Simulation summary

clean Rh(111), surface Rh atom (bonded to 9 Rh, and to I and Ti of the adsorbate; 0.1 Å above the adsorbate-free surface's top heavy atom; one of 4 alike) beside intact adsorbed TiI4, θ = 1.01 nm⁻² by r2SCAN+rVV10 (remark: partly dissociated, with a bond stretched by over 18%; at best metastable, as a reacted form is lower) -> lower end of the Rh–Rh bond-length range 2.66 Å, longest Rh-Rh bond distance 2.75 Å, substrate–adsorbate bond distance d(Rh–I) 2.63 Å, substrate–adsorbate bond distance d(Rh–Ti) 2.74 Å